DFT results

Crystal & Functional & Remark & Ho spin moment [μB] & experiment \\
\hline
hcp holmium & r2SCAN0 & 4f moments left out & 0.43 & ordered moment 9.5 μB (hexagonal, for Ho, neutron diffraction) \\